amorphous InGaZnO4 (cooled at 270 K/ps), Zn atom (bonded to 4 O; 3.55 Å from the defect) at an O vacancy (charge +2; the missing O was bonded to 1 In and 2 Zn; nearest metals Zn at 2.6 Å, Zn at 2.7 Å, In at 3.1 Å, Zn at 3.5 Å and Ga at 3.6 Å) | r2SCAN (remark: such values missed their lab check; a learned potential made the glass; includes a lasting rearrangement of the glass) | C_Q (e²qQ/h) of ⁶⁷Zn: 24.1 MHz | electric field gradient asymmetry parameter: 0.54
CH2CCH2* → CH2CCH* + H* on the Si-terminated NiSi2(111) surface | RPBE//rev-vdW-DF2 | forward activation barrier from the adsorbed reactant: 1.63 eV | ETS relative to the gas-phase reactant: 0.46 eV